Q: What does vdW-DF-C09 give for SrGe2Br6 (C2/m)?
A: The average volume per atom is 30 A^3/atom.